First-principles data

An Al atom (in CH3AlCl; bonded to C and Cl, and to 2 F of the surface) of reacted AlMe2Cl (split into CH3AlClF (with F from the slab, on F) and CH3 (on Si)) on Si(100)-(2×1) with two F atoms per dimer, one at each end (surface coverage 0.85 nm⁻²) was studied in HSE06 ΔSCF on r2SCAN+rVV10 geometries (remark: not checked against measurements; other products may be lower), where its ΔE_B(Al 2p3/2) relative to gaseous Me2AlCl (reference Al bound to 2 C and Cl) equals 0.42 eV.
The reaction Si-Si + NH3 → Si-NH2 + H-Si of one molecule with one Si-Si bond in amorphous Si44O66 cell representing SiOₓ at x = 1.5 (attack on Si bonded to 3 O and 1 Si at one representative 2.33 Å bond, displacing Si bonded to 1 O and 3 Si at 104°, 108° and 114° to the breaking bond) was studied in PBE0-D3(BJ) on r2SCAN+rVV10 geometries (remark: the same calculation in r2SCAN+rVV10 missed its lab check on reaction energies; the glass is a bond-switching model), where its E(product) − E(empty glass) − E(free molecule) equals 0.24 eV.
wurtzite Al0.67Sc0.33N doped with Ti (6.25% of cation sites), charge-compensated by cation vacancies (2.08% of cation sites) (zero external stress, random alloy modelled by one Al28Sc16Ti3N48 SQS) was studied in GGA-PBEsol (remark: not checked against measurements), where its a-axis lattice parameter equals 3.331 Å and its c-axis length equals 4.766 Å.
the homogeneous gas-phase silylation step Al(CH3)3 + SiH4 → Al(SiH3)(CH3)2 + CH4 was studied in ωB97X-D3(BJ), where its r(Al–Si) for the bond formed in the first product equals 2.45 Å, its Mayer bond order (MBO) of the newly formed Al–Si bond in the first product equals 0.90, its Al Hirshfeld charge (first product) equals 0.51 e, its length of the newly formed H–C bond in the second product equals 1.10 Å and its Mayer bond order of the new H-C bond in the second product equals 1.00.
Within r²SCAN, a free-standing 0.77 nm thick (100) film of NiSi (space group Pnma) (12 atomic layers, both faces Si-terminated and cut 0.87 Å above the next Ni layer, with 5.4 H atoms/nm² adsorbed in an ordered layer on the top face, 300 K, current along [010], by projection on atomic spheres) is found to have a relative contribution of atomic layer 6 from the top (nickel) to the ballistic conductance of 12.1 %, a relative contribution of atomic layer 7 from the top (nickel) to the ballistic conductance of 10.6 %, a relative contribution of atomic layer 8 from the top (silicon) to the ballistic conductance of 3.2 %, a relative contribution of atomic layer 9 from the top (silicon) to the ballistic conductance of 2.9 %, a relative contribution of atomic layer 10 from the top (nickel) to the ballistic conductance of 16.2 % and a relative contribution of atomic layer 11 from the top (nickel) to the ballistic conductance of 16.6 %.
Within ωB97M-V//r2SCAN+rVV10, OH adsorbed on hydroxylated bixbyite In2O3(111), with 3.4 bridging OH per nm² (associative (non-dissociative) adsorption at 0.56 nm⁻²) (remark: not checked against measurements; a bond of the surface opens) is found to have an adsorption energy (negative if bound) of -0.91 eV.
The reaction O-H* + SiMe3(NMe2) → O-SiMe3* + HNMe2 (SiMe3(NMe2) = (dimethylamino)trimethylsilane) on amorphous Al2O3 with 7.2 OH/nm² (1.11 nm² periodic slab model) was studied in HSE06-D3(BJ)//r2SCAN+rVV10 (remark: not checked against measurements; one patch of a glass that a learned potential made; the gaseous product is hardly bound there; the slab has a lower form), where its reaction energy before product desorption, relative to the separated reactants equals -0.44 eV.
A surface Hf atom (bonded to 6 O, and to S of the adsorbate; 1.1 Å below the adsorbate-free surface's top heavy atom) beside intact adsorbed H2S on clean (-111)-oriented monoclinic HfO2 surface (surface coverage 0.76 nm⁻²) was studied in PBEsol ΔSCF on r2SCAN+rVV10 geometries (remark: its lab check passed, but had no case like this; its calibration, in a metal, may not carry over; at best metastable, as a reacted form is lower; less sure for a transition metal in a compound), where its Hf 4f7/2 core-electron binding energy (CEBE) from the adsorbate-free substrate's vacuum level on a scale anchored to one measured line equals 21.45 eV.
Within r²SCAN, low-density a-InGaZnO4 (5.24 g/cm³) with interstitial O (charge -2, as an oxide ion, with O bonded to Ga at 1.82 Å, Ga at 1.87 Å, Ga at 2.04 Å) (remark: a learned potential made the glass) is found to have a harmonic wavenumber of the highest localised defect vibration (host immobilised) of 708 cm^-1 and an atoms-in-molecules (AIM) charge on that oxygen atom of -1.33 e.
Within r2SCAN+rVV10, Hf0.5Zr0.5O2:Sc (18.8 cat%) in the monoclinic P21/c phase with compensating V_O on 4.69% of sites (zero external stress, random alloy modelled by one Hf13Zr13Sc6O61 SQS) (remark: not checked against measurements; the polar phase is strongly distorted; a more distorted form of the stress-free polar phase is lower) is found to have a relative energy with respect to the ferroelectric Pca2_1 phase of -35.7 meV per formula unit.
Within ωB97M-V//ωB97X-D3(BJ), gaseous MoFCl (name: chlorofluoromolybdenum) is found to have a multiplicity of the electronic ground state of 5.
Within LDA on r2SCAN+rVV10 geometries, a freestanding (010)-oriented monoclinic ZrO2 (P21/c) thin film with a thickness of 6 cation layers (H2O uptake: 4 per 27 Å² per face) (remark: the same calculation in r2SCAN+rVV10 missed its lab check) is found to have a surface formation energy (mean of both faces, relative to the crystal and free H2O at 0 K) of -1.79 J/m2 and a reaction energy per H2O taken up by the bare film (negative if exothermic) of -1.408 eV.
Within r2SCAN+rVV10, the reaction O(g) → O(surface) on initially clean Rh(100) after adsorption of 0.9 O atoms per nm² (in-plane supercell area: 1.15 nm2) (remark: this method missed its lab check; its electronic state is in doubt) is found to have a cumulative average reaction energy up to this coverage, starting from zero of -5.16 eV.
Within B3LYP-D4/C-PCM, the second intermediate in the aqueous cleavage of the Si-O bond of SiF3-OB(OH)2 (a cluster model of borosilicate glass) by HF (3 further explicit waters, etchant at 1 mol/L, associative path; at this point: adduct) is found to have a length of the Si–O bond to the leaving group of 1.705 Å.
Within r2SCAN+rVV10, tetrakis(dimethylamido)hafnium adsorbed on a full inhibitor layer of butylphosphonic acid (bound by BuPO3H2 → PC4H10O3* + ½ H2; 5.7 per nm²) on bare ruthenium(0001) (1.57 nm² periodic slab model) (remark: the reference layer relaxed to a lower form) is found to have a minimum interatomic distance between Hf of the adsorbed molecule and H of the inhibitor layer of 3.27 Å, a vertical distance of the precursor's Hf above the undisturbed layer's highest heavy atom of 3.1 Å and a Bader net charge of the adsorbate of 0.02 e.
Within r²SCAN, the Mg(Si)-C(O) associate in α-quartz silica (charge +1, C1 symmetry, local vibrational mode: the only one, mainly a stretch of O-C) (remark: may lie within the host's longitudinal optical band) is found to have a KE(defect C)/KE(mode) of 0.43, a modal KE fraction (O neighbour, 1.35 Å from defect C) of 0.35 and a vibration angle of the defect's C atom with respect to the c-axis of 27 degrees.
Within B2GP-PLYP-D3(BJ)//ωB97X-D3(BJ), the gas-phase dissociative electron attachment e⁻ + PHBr → PH + Br⁻ (remark: not checked against measurements) is found to have a 0 K thermochemical threshold energy of -0.56 eV.
the gas-phase reaction Si(CH3)2(N(CH3)2)2 + Si(CH3)(OSiH3)3 → Si(CH3)3(N(CH3)2) + Si(OSiH3)3(N(CH3)2) (second reactant: a molecular model of a methyl; surface modeled: a low-k organosilicate) was studied in PBE0-D3(BJ)//ωB97X-D3(BJ) (remark: not checked against measurements), where its heat of reaction ΔH at 298 K equals 4.5 kJ/mol.
Within PBEsol + Boltzmann transport with a constant mean free path, Sn2Hg2Sr (space group C2/m, #12) (r²SCAN geometry, b < c < a setting) (remark: the same calculation in r2SCAN missed its lab check; a component's sign depends on the scattering that is assumed) is found to have a directional mean of the ordinary Hall coefficient for ω_cτ ≪ 1 at 295 K (R_H < 0 for electrons) of -5.37 ×10⁻¹⁰ m³/C.
The band of the scissor of CH2 bonded to C and N (mixed with the antisymmetric deformation of CH3 bonded to C; antisymmetric deformation of CH3 bonded to N; 3 modes per cell) at the reacting site after the step O-H* + Hf(NEtMe)4 → O-Hf(NEtMe)3* + HNEtMe on Ge(100)-(2×1), with one OH and one H on each dimer, and every OH on the same side of the row (1.3 nm² cell) was studied in rev-vdW-DF2 (remark: the product may have lower forms), where its ω_harm (intensity-weighted mean) equals 1451 cm^-1.
Within a mean-field microkinetic model on rev-vdW-DF2 (worse than guessing on published processes), an AB-type thermal ALD process for Al3Sc on Al3Sc(111) terminated by both Al and Sc atoms (A = Sc(Me-amd)3, B = AlH(CH3)2) (doses: 10 Pa for 2 s then 100 Pa for 10 s, with 5 s purges, Me-amd: N,N'-dimethylacetamidinate) (remark: this model missed its lab check; the precursor already loosens a ligand as it lands; the model has no sink for the precursor's carbon, so any that stays limits growth; the cycles deposit an excess of the co-reactant's metal, with solid AlN favoured; the co-reactant alone keeps depositing its own metal) is found to have a net areal density of Al atoms added per cycle at 200 °C of 670 atoms/nm², a net areal density of Sc atoms added per cycle at 200 °C of 0.00 atoms/nm², a net areal density of Al atoms added per cycle at 300 °C of 81000 atoms/nm² and a net areal density of Sc atoms added per cycle at 300 °C of 0.00 atoms/nm².
Within optB88-vdW//rev-vdW-DF2, the reaction 3 MoO2Cl2(g) + 4 H2(g) → Mo(s) + 2 MoOCl3(g) + 4 H2O(g) (remark: this method missed its lab check, putting depositions too far uphill) is found to have an electronic energy of reaction of 1.01 eV, a reaction free energy ΔG(T = 200 °C, p_i = 1 bar for each gas) of 1.80 eV, a reaction free energy ΔG(T = 300 °C, p_i = 1 bar for each gas) of 1.82 eV and a reaction free energy ΔG(T = 400 °C, p_i = 1 bar for each gas) of 1.85 eV.
N2O adsorbed on Ir(111), with a quarter layer of O in fcc hollows (2×2) (coverage 0.98 per nm², intact) was studied in r2SCAN+rVV10 (remark: at best metastable, as a reacted form is lower in r2SCAN+rVV10), where its min. d(N–Ir), adsorbate N to surface Ir equals 2.00 Å, its largest N-O bond length change, adsorbed minus free molecule equals -0.001 Å and its largest change in N–N bond distance upon adsorption equals 0.000 Å.
The Va(C)-Va(C) associate in diamond (carbon) (charge 0, spin 1, about C2 symmetry, nucleus: C with 4 C at 1.53 to 1.55 Å, 2.43 Å from the atom with the most spin, mean of 6 alike) was studied in HSE (remark: the ground state is unsure; may be spin-contaminated), where its ¹³C hyperfine tensor eigenvalue with the smallest absolute value equals 12.1 MHz, its ¹³C hyperfine tensor eigenvalue with the second-largest absolute value equals 12.2 MHz, its largest-magnitude principal value of the ¹³C hyperfine tensor equals 18.7 MHz and its core-polarization contribution to the ¹³C isotropic hyperfine coupling constant equals -1.98 MHz.
the gas-phase DI channel e⁻ + PdOF → 2e⁻ + PdO⁺ + F was studied in B2GP-PLYP-D3(BJ)//ωB97X-D3(BJ) (remark: not checked against measurements), where its 0 K thermochemical threshold energy equals 12.87 eV.
*MoO2(HBr)(NH2) → *MoO2(NH2) + *HBr on β-Mo2N(001) (Mo/N-terminated) was studied in harmonic transition-state theory on rev-vdW-DF2 (remark: this method missed its lab check on barriers; only an estimate, as no saddle converged; further bonds break past the saddle), where its decadic logarithm of the forward rate coefficient in s⁻¹ at 200 °C equals 10.9, its decadic logarithm of the forward rate coefficient in s⁻¹ at 300 °C equals 11.2, its decadic logarithm of the forward rate coefficient in s⁻¹ at 400 °C equals 11.5 and its log10 k_b (s⁻¹ per site, unit coverages) at 300 °C equals 10.4.
A surface Ti atom (bonded to 5 O, and to O of the adsorbate; 1.2 Å below the adsorbate-free surface's top heavy atom) beside the adsorbed product of the step MoO2Cl2 → MoO2Cl* + Cl* on clean (110) face of TiO2 in the rutile structure (surface coverage 0.87 nm⁻²) was studied in r2SCAN ΔSCF on r2SCAN+rVV10 geometries (remark: its lab check passed, but had no case like this; its calibration, in a metal, may not carry over; the product may have lower forms; less sure for a transition metal in a compound), where its Ti 2p3/2 core-electron binding energy (CEBE) from the adsorbate-free substrate's vacuum level on a scale anchored to one measured line equals 464.00 eV.
A surface Si atom (bonded to 3 C, and to F of the adsorbate; 0.1 Å below the adsorbate-free surface's top heavy atom) beside reacted XeF2 (split into Xe (with no bond to the surface), HF (with H from the slab, with no bond to the surface) and F (on Si)) on 4H-SiC(0001):H (one H on every first-layer Si) (surface coverage 1.02 nm⁻²) was studied in HSE06 ΔSCF on r2SCAN+rVV10 geometries (remark: its lab check passed, but had no case like this; other products may be lower), where its Si 2p3/2 core-electron binding energy (CEBE) from the adsorbate-free substrate's vacuum level on a scale anchored to one measured line equals 106.46 eV and its Si 2p3/2 CLS relative to the substrate component equals 0.82 eV.
the HfI4···CH3 pre-reaction complex for gas-phase abstraction leading to HfI3 + CH3I (S = 1/2) was studied in ωB97X-D3(BJ), where its Hf–I distance (bond broken in the reaction) equals 2.66 Å, its Mayer bond order (MBO) of the Hf–I bond cleaved during the reaction equals 1.22, its r(C–I) for the bond made in the reaction equals 3.53 Å and its MBO(C–I) for the bond formed during the reaction equals 0.00.
the reaction OsO2(g) → OsO(g) + O(g) was studied in CCSD(T)//ωB97X-D3(BJ) (remark: not checked against measurements; some of this molecule's thresholds have a large triples correction; a ground state's spin is unsure; lacks the spin-orbit correction), where its dissociation energy at 0 K equals 6.48 eV.
Within PBEsol + non-self-consistent spin-orbit coupling on rescaled r2SCAN geometries, a freestanding 0.72 nm thick membrane with (0001) surface orientation, made of tantalum nitride (space group P-6m2, #187) (5-atomic-layer slab, Ta termination on both surfaces, ordered Cl overlayer adsorbed on the upper one at a coverage of 6.7 atoms/nm², 300 K, current ∥ [1-100]) (remark: not checked against measurements; a slightly lower magnetic state may exist; the adsorbed atoms are so close that they probably repel and overlap; for the clean film: functionals differ widely on its moments) is found to have a ballistic conductance normalised by that of the bare film for the same transport direction of 0.530.
Within GGA-PBEsol, amorphous Ru20Al80 (melt-quenched) (remark: a learned potential made the glass) is found to have a minimum Ru–Ru nearest-neighbour separation of 2.75 Å, a closest Ru···Al contact of 2.36 Å and a minimum Al–Al nearest-neighbour separation of 2.50 Å.